Compound, Symmetry, Case, Theory, Ta magnetic moment at the saddle point [μB], Defect relaxation volume in the saddle-point configuration [Å³], Minimum Ta-Zr distance at the transition state [angstrom]
Zr, #194, "vacancy-mediated migration of tantalum, substituting for Zr, as a complex with a vacant Zr site", r2SCAN, 0.0, -18.8, 2.72